rev-vdW-DF2 gives Mo(CO)4 on Mo(321) a shortest Mo(adsorbate)–Mo(surface) bond length of 2.69 Å, a closest C(ads)–Mo(surf) contact of 2.18 Å, a closest O(ads)–Mo(surf) contact of 2.12 Å, a longest molybdenum-carbon bond length in the adsorbate of 2.19 Å and a longest carbon-oxygen bond length in the adsorbate of 1.41 Å.